Computed values

Calculations on diffusion of F along the Mo(110)–TiN(111) coincidence boundary, TiN being Ti-terminated (commensurate 14:13 interface supercell, rotated 0.8°, TiN strained 0.2%/-2.7%) with RPBE (remark: the same calculation in r2SCAN missed its lab check; an idealized interface) yield an E(substitutional F) − E(most stable F state there) of 0.93 eV and an energy difference between interstitial F and the most stable state of F there of 0.00 eV.

With DFT (PBEsol), we obtain for interfacial diffusion of F at the Ir(111)/α-quartz SiO2(0001) coincidence interface with O termination (commensurate 13:4 interface supercell, rotated 13.9°, SiO2 strained -0.4%/-0.4%) (remark: the same calculation in r2SCAN missed its lab check; an idealized interface) an E(substitutional F) − E(most stable F state there) of 0.55 eV and an energy of the F_Ir–V_Ir pair relative to the most stable F state there of 0.36 eV.